Compound  Symmetry  Theory  Result
ZrTaAg  P4/nmm  r2SCAN  D(EF) with spin-orbit interaction 0.88 per eV per atom
AgCu₃  P6₃/mmc  r2SCAN  orbital-resolved DOS at EF for Cu 3d (eV⁻¹ per Cu atom) 0.096; orbital-resolved DOS at EF for Ag 4d (eV⁻¹ per Ag atom) 0.062